compound & space group & system & method & remark & electron work function [eV] \\
\hline
orthorhombic BiPdCa & No. 62 & (100) face, thickness t = 14.8 Å & DFT-HSE06 & - & 3.97 \\
monoclinic MoSi3C4 & No. 8 & (010) face, thickness t = 4.6 Å & DFT (LDA) & - & 4.93 \\
monoclinic Mo5Nb & No. 12 & (010) face, thickness t = 6.7 Å & DFT-r2SCAN & - & 4.69 \\
InGaAs2 & Amm2 & (010) surface, 8.2 Å film & SG4 & - & 4.34 \\
V3W3Cr2 & - & (010) film, about 8 Å thick ({110} on the underlying tetragonal axes), with Ta for the outermost V & DFT-PBEsol & - & 4.90 \\
monoclinic AlNi4Fe & No. 12 & (100) face, thickness t = 15.2 Å & DFT-HSE06 & doubtful & 3.89 \\
NbMoN2 & P63/mmc & (11-20) surface, 4.3 Å film & DFT-PBEsol & - & 3.86 \\
cubic Ir3V & No. 221 & (311) face, thickness t = 4.6 Å & DFT-HSE06 & - & 5.04 \\
ZrCoGe & Pnma & (010) surface, 3.9 Å film & DFT-PBEsol & - & 4.40 \\
Pd8SbSe2 & C2/m & (100) surface, 7.0 Å film & DFT-HSE06 & doubtful: the k-mesh, or the interpolation on it, may be too coarse & 4.79 \\
trigonal Ru2SrO6 & No. 162 & (11-20) face, thickness t = 7.9 Å & DFT-PBEsol & - & 5.21 \\
RuNiAl & Cmcm & (001) surface, 7.5 Å film & DFT-PBEsol & - & 4.70 \\